DFT results

With PET-OMat-S (machine-learned potential), we obtain for Al$_6$CuNi$_3$Co$_2$ [Cm] (uniaxial [001] strain of -3%) an E$_{strain}$ of 7.289 meV atom⁻¹ and a σ (uniaxial, tension positive) of -6.592 GPa.
With DFT (PBE), we obtain for Ta4AlTe8 [F-43m] a ρ of 8.338 g/cm^3, an average nearest-neighbour interatomic distance of 2.702 Å, a unit-cell parameter a of 11.22 Å and a mean bond length between the Ta site and its 9 nearest neighbours of 2.964 Å.
Calculations on C$_7$Sn [P3m1] with PET-OMat-S (machine-learned potential) (remark: doubtful: the cell is unstable against strain in DFT) yield an elastic stiffness c11 of 651.2 GPa, an elastic stiffness c12 of 128.5 GPa, an elastic stiffness c13 of 26.61 GPa, an elastic stiffness c33 of 155.9 GPa and an elastic stiffness c44 of -127.0 GPa.
With r2SCAN meta-GGA, we obtain for Co$_3$Li$_4$OF$_8$ [Cm] ((100) in-plane biaxial strain of +2%, no out-of-plane cell relaxation) a largest atomic spin magnetic moment of 2.629 μ_B, an E$_{strain}$ of 5.041 meV atom⁻¹ and an average in-plane normal stress (+ tensile, − compressive) of 4.131 GPa.
With DFT (PBE), we obtain for InBNP [P3m1] a bulk elastic modulus of 125 GPa.
Calculations on Fe$_3$N$_4$ [Fd-3m] (in the Fe$_3$O$_4$ lattice) with AM05+U yield a density of states within about 0.4 eV of the Fermi energy of 0.410 states/eV per atom, a spin polarisation in the vicinity of the Fermi level of 49.52 % and a largest atomic spin magnetic moment of 3.746 μ_B.
With vdW-DF-cx, we obtain for ordered PtGe$_{0.125}$Si$_{0.875}$ [Pm] a theoretical bandgap energy of 0.00 eV.
With MACE-MPA-0 (machine-learned potential), we obtain for In$_4$GeO$_8$ [C2/m] a V/N of 14.1 Å3/atom.
Calculations on Ti$_2$SrBaO$_6$ [R3m] ((0001) in-plane biaxial strain of -0.8%) with MACE-MPA-0 (machine-learned potential) yield a V/N of 12.8 Å3/atom.
Calculations on VTi$_3$C$_2$N$_2$ [R3m] ((0001) in-plane biaxial strain of -1.5%) with PET-MAD-S 1.6 (machine-learned potential) yield a V/N of 9.4 Å3/atom.
Calculations on Ni$_3$Pd$_3$CoMn [P4mm] with PET-OMat-S (machine-learned potential) yield a G$_{VRH}$ of 72.78 GPa, a VRH Young's modulus of 188.4 GPa, an elastic stiffness c11 of 215.8 GPa, an elastic stiffness c12 of 123.0 GPa, an elastic stiffness c13 of 124.0 GPa and an elastic stiffness c33 of 201.7 GPa.
Calculations on ZrHfPb$_2$O$_6$ [I4/m] with DFT (PBE) yield a conduction-band effective mass of 0.30 m_e.
Calculations on AlCuCoTi [P4mm] (uniaxial [100] strain of +0.5%) with DFT (PBEsol) yield a c lattice constant of 6.414 Å, a ρ of 6.463 g/cm^3, an average nearest-neighbour interatomic distance of 2.496 Å, a d$_{min}$(Cu–first shell) of 2.530 Å, a d$_{max}$ from Cu to its first coordination shell of 3.036 Å and a mean ε$_{trans}$ of -0.170 %.
Calculations on Ru$_2$SrBaO$_6$ [P4/mmm] (uniaxial [110] strain of +1%) with DFT (PBE) yield a unit-cell parameter a of 4.019 Å, a c lattice constant of 7.993 Å, a ρ of 6.729 g/cm^3, an average nearest-neighbour interatomic distance of 2.159 Å, a d$_{min}$(O–first shell) of 1.974 Å and a d$_{max}$ from O to its first coordination shell of 2.022 Å.
With LAK, we obtain for AlIn$_2$Sb$_3$ [P3m1] (uniaxial [11-20] strain of +1%) a theoretical min. direct gap of 0.343 eV.
With r2SCAN meta-GGA, we obtain for ordered In$_{0.75}$Al$_{0.25}$Sb [Pm] a ρ of 5.291 g/cm^3, an average nearest-neighbour interatomic distance of 2.757 Å, a unit-cell parameter a of 7.499 Å, a lattice constant b of 4.557 Å, a c lattice constant of 7.885 Å and a β (conventional cell) of 90.01 deg.
Calculations on ordered Si$_{0.5}$Ge$_{2.5}$C [P3m1] with vdW-DF yield a formation energy per atom of 0.47 eV/atom.
Calculations on zinc blende GeC ((001) in-plane biaxial strain of +3%) with PBE0@PBE yield a theoretical min. direct gap of 4.578 eV.
With LAK, we obtain for a freestanding sheet of AlTe an E$_{vac}$ − E$_{CBM}$ of 3.11 eV.
With DFT (PBEsol), we obtain for O3-RhNaO$_2$ [R-3m] ((0001) in-plane biaxial strain of +1.5%) (remark: without LO-TO splitting) an ω$_{max}$(Γ) of 501 cm-1.
Calculations on HgCd2SeTe2 [Imm2] with PET-MAD-S 1.6+D3(BJ) (machine-learned potential) yield a V/N of 32.6 Å3/atom.
Calculations on HgMn$_2$S$_3$ [P3m1] with DFT (PBEsol) yield a formation energy per atom of -0.28 eV/atom.
With HSEsol, we obtain for a freestanding sheet of ordered SnS$_{1.5}$Se$_{0.5}$ a theoretical min. direct gap of 1.861 eV.
Calculations on Fe3Cu4In [Pmmm] with DFT (PBEsol) yield an electronic DOS g(E$_F$) of 0.842 states/eV per atom, a spin polarisation in the vicinity of the Fermi level of -69.41 % and a largest atomic spin magnetic moment of 2.520 μ_B.
With DFT (PBE), we obtain for ordered Hg$_{0.25}$Zn$_{0.75}$Se [P3m1] a conduction-band effective mass of 0.06 m_e.
With RPBE, we obtain for β-AlGaO$_3$ ((010) in-plane biaxial strain of +2.4%) a V/N of 11.1 Å3/atom.
With DFT (PBE), we obtain for MoTiV$_2$O$_8$ [Cmmm] a ρ of 4.893 g/cm^3, an average nearest-neighbour interatomic distance of 1.958 Å, a unit-cell parameter a of 6.562 Å, a lattice constant b of 6.612 Å, a c lattice constant of 5.847 Å and a mean bond length between the Ti site and its 6 nearest neighbours of 1.980 Å.
Calculations on PbGe$_4$Si$_7$ [Cm] with DFT (PBEsol) yield a lowest q = 0 optical phonon frequency ν$_{opt}$ (minus sign if imaginary) of 33.60 cm-1.
With LDA+U, we obtain for HfEuP$_2$ [R-3m] (pressurized to 1.5 GPa) a magnetization M of 1.72 μB per atom.
With DFT (PBE), we obtain for VTiCa$_2$O$_6$ [P4/mmm] a spin polarisation in the vicinity of the Fermi level of 44.30 %.
With EAM (force field), we obtain for CuNi$_6$Co [P4/mmm] (uniaxial ε_[001] = +1.6%, ε$_⊥$ = 0) an E$_{strain}$ of 2.021 meV atom⁻¹ and a σ (uniaxial, tension positive) of 3.604 GPa.
Calculations on In$_2$BSb$_3$ [Imm2] (uniaxial [001] strain of -1.2%) with DFT (PBEsol) yield a V/N of 28.0 Å3/atom.